compound & system & method & remark & smallest H–Si–N valence angle [degrees] & widest angle at silicon between Si–H and Si–N bonds [degrees] & θ(N–Si–N) [degrees] \\
\hline
gaseous SiH3(iPr-amd)⁻ & doublet, anion of: (N,N'-diisopropylacetamidinato)silane & ωB97X-D3(BJ) & the ion is at best metastable & 94 & 164 & 70 \\